HfZrSe$_{2}$Te$_{2}$ (space group P2/m), uniaxial strain ε = +1.5% along [100]
functional: rev-vdW-DF2
computed energy gap: 0.00 eV